NaH3Se2O6 (space group P21/c)
functional: DFT-HSE06
calculated direct gap E_g^dir: 5.76 eV
experimental value: optical gap 4.9 eV (single crystal, 298 K, approximate value, optical absorption edge)

(100) sodium trititanate surface (space group No. 11)
functional: DFT-r2SCAN
VBM depth below vacuum: 5.37 eV

CaSiTeO6 (space group No. 149)
functional: revTPSS
E_form: -2.19 eV/atom

ZnIr2Y2 (space group No. 71)
functional: DFT-r2SCAN
calculated density: 10.46 g/cm3
formation energy ΔE_cp relative to the most competing phases: -33 meV/atom
cohesive energy E_c: 5.63 eV/atom
electronic density of states at the Fermi level N(E_F): 0.47 per eV per atom

(011) FeZr3N surface (space group No. 63)
functional: DFT-r2SCAN
E_vac − E_F: 3.66 eV

Mo2RuSe4 (space group No. 1)
functional: r²SCAN+rVV10
modulus of rigidity (G): 33 GPa
elastic modulus (E): 81 GPa

Ni7Mn3Ge2 (space group No. 139)
functional: DFT-r2SCAN
magnetic moment: 1.29 μ_B/atom

Rh4GeSb3 (space group Pm)
functional: DFT-r2SCAN
calculated density: 9.93 g/cm3
formation energy ΔE_cp relative to the most competing phases: 11 meV/atom
cohesive energy E_c: 4.70 eV/atom
electronic density of states at the Fermi level N(E_F): 0.38 per eV per atom

(310) V2ZrCaO8 surface (space group No. 119)
functional: r²SCAN+rVV10
specific surface energy: 0.92 J/m²

Nd3CaO4Se2Br (space group No. 38)
functional: DFT-r2SCAN
electronic dielectric permittivity ε_el (r2SCAN meta-GGA): 4.86

rock-salt zirconium monoarsenide
functional: linear response in r²SCAN
electron-phonon coupling constant λ: 0.91

AlCdSbTe (space group No. 160)
functional: DD-RSH-CAM with spin-orbit coupling
calculated E_g^dir − E_g (DD-RSH-CAM): 0.00 eV

ZrY2N3 (space group No. 139)
functional: DFT-r2SCAN
E_form: -1.94 eV/atom

AlSc3C4 (space group No. 71)
functional: DFT-PBEsol
bulk modulus B_0: 174 GPa

Ho2Be2GeO7 (space group P-421m)
functional: r²SCAN+rVV10
remark: 4f moments left out
magnetic moment: 0.00 μ_B/atom

pseudobrookite-type aluminum titanate
functional: PBE0
calculated band gap: 5.61 eV

Sn5AuAs4 (space group No. 139)
functional: Eliashberg theory (on r²SCAN's linear response, with PBEsol's spin-orbit correction)
ξ_0 (clean limit, r2SCAN + any SOC correction): 146 nm
r2SCAN λ⟨ω²⟩ with spin-orbit correction where applied: 133 meV²
r2SCAN logarithmically averaged phonon energy ħω_log, with the spin-orbit coupling correction if any: 11.3 meV

Li4TeO5 (space group No. 2)
functional: DFT-r2SCAN
modulus of rigidity (G): 59 GPa
elastic modulus (E): 144 GPa

MoGe2 (space group P6222)
functional: DFT-r2SCAN
slope of wavenumber versus pressure for the highest mode at the Brillouin zone centre: 2.13 cm⁻¹ per GPa
mode Grüneisen parameter of the highest-frequency zone-center phonon: 1.48
pressure derivative of the highest Raman-active phonon frequency: 2.13 cm⁻¹ per GPa
lowest mode Grüneisen parameter among Γ-point phonons above 50 cm⁻¹: 1.11
bulk modulus from hydrostatic compression: 175 GPa
highest zone-centre vibrational wavenumber excluding the longitudinal-optical (LO) shift: 252 1/cm

AgRh2Ba6 (space group No. 162)
functional: DFT-r2SCAN
calculated density: 4.68 g/cm3
formation energy ΔE_cp relative to the most competing phases: 24 meV/atom
cohesive energy E_c: 3.09 eV/atom
electronic density of states at the Fermi level N(E_F): 0.63 per eV per atom

GaZnPS (space group No. 160)
functional: HSEsol
static ε_r: 9.6

(11-1) Ca2Si2As3P surface (space group No. 5)
functional: DFT-r2SCAN
specific surface energy: 0.63 J/m²

HfTi2N3 (space group Immm)
functional: DFT-PBEsol
calculated band gap: 0.00 eV

NiGaCrO4 (space group P4122)
functional: r²SCAN+U
remark: without scattering by spins
κ_ph,a (300 K, r2SCAN+U BTE): 47.05 W/m-K
b-axis κ_L at 300 K from the phonon BTE with r2SCAN+U: 47.05 W/m-K
phonon thermal conductivity in the c direction at 300 K from the BTE with r2SCAN+U force constants: 46.37 W/m-K
maximum directional κ_L at 300 K from the r2SCAN+U phonon Boltzmann transport equation: 47.05 W/m-K
average κ_L at 300 K without isotope scattering (r2SCAN+U, phonon BTE): 47.79 W/m-K

kesterite ZnAg2SiSe4
functional: G0W0 from r²SCAN
N_v*K* (electrons, G_0W_0): 1
m_e* (G0W0, lightest direction): 0.15 m₀
largest principal electron effective mass (G₀W₀): 0.15 m₀
assured electron Fermi-surface complexity factor N_v*K* at the G₀W₀ level: 1
assured G0W0 electron DOS effective mass: 0.14 m₀

AgPdMg2 (space group No. 123)
functional: DFT-r2SCAN
average volume per atom: 16.9 Å3/atom

Ba3Sb2S7 (space group C2/c)
functional: r²SCAN+rVV10
modulus of rigidity (G): 18 GPa
elastic modulus (E): 45 GPa

(10-1) Th4SiBi3 surface (space group No. 13)
functional: r²SCAN+rVV10
specific surface energy: 0.87 J/m²

Co3MnB4 (space group No. 6)
functional: DFT-r2SCAN
percentage of the positive CTE contribution offset by negative-Grüneisen modes at 300 K (r2SCAN): 0.00 %
r2SCAN full-QHA average linear CTE at 300 K: 10.6 ppm/°C
thermal stress σ_th per kelvin on Si (α from r2SCAN): 3.70 MPa/K

CuNi6Ti (space group No. 123)
functional: r²SCAN, with independent particles
optical constant k of the film at 193 nm: 1.87
193 nm refractive index (RI) of the film: 1.07

KNb4O4F2 (space group P4/mmm)
functional: DFT-r2SCAN
spin polarization of the current (negative for minority spin): 0.00 %
min. plasma freq. over all directions: 0.51 eV
ħω_p (largest principal component): 3.73 eV
ρλ figure of merit: 29.3 10⁻¹⁶ Ω m²
(ρλ)_min (best transport axis): 19.7 10⁻¹⁶ Ω m²
product of bulk resistivity and mean free path along the least favourable axis: 856.7 10⁻¹⁶ Ω m²

Al7Ag4Ca3 (space group No. 12)
functional: DFT-r2SCAN
calculated density: 4.40 g/cm3
formation energy ΔE_cp relative to the most competing phases: 35 meV/atom
cohesive energy E_c: 3.35 eV/atom
electronic density of states at the Fermi level N(E_F): 0.37 per eV per atom